DFT results

clean (-111) face of HfO2 in the monoclinic phase, S atom (bonded to H and C, and to Hf of the surface; donating an H bond to O) of intact adsorbed EtSH, at a coverage of 0.76/nm² by r2SCAN+rVV10 (remark: at best metastable, as a reacted form is lower) -> S–H bond length 1.38 Å, S–C bond length 1.83 Å, adsorbate–substrate bond distance d(S–Hf) 2.78 Å, d(H···O) of the donated H-bond 1.84 Å, vertical distance above the highest heavy atom of the adsorbate-free surface 1.6 Å
adsorbate-free Ge(100) with buckled Ge-Ge dimers in a p(2×2) arrangement, S atom (bonded to H and C, and to Ge of the surface) of intact adsorbed EtSH, at a coverage of 0.78/nm² by r2SCAN+rVV10 -> S–H bond length 1.36 Å, S–C bond length 1.82 Å, adsorbate–substrate bond distance d(S–Ge) 2.45 Å, vertical distance above the highest heavy atom of the adsorbate-free surface 1.7 Å